{"formula": "HfO2", "sg": "Pca2_1", "case": "oxygen-site nitrogen (N_O), O site type: 4 × Hf at mean 2.18 Å, spin polarization 0 μB at q = +7 and 1 μB at q = +6", "xc": "DD-r²SCAN", "remark": "it has rearranged away from the named sites; a lower electronic state was found; one charge is never the lowest (negative U); an unsure charge correction; the carrier changes its orbital on the way; one vibration describes it poorly; a lower structure may be missing; from an extrapolated curve; such barriers missed their lab check, and real ones can be far lower", "classical electron trapping barrier from configuration-coordinate potential energy curves, defect charge +7 before capture [eV]": 0.01}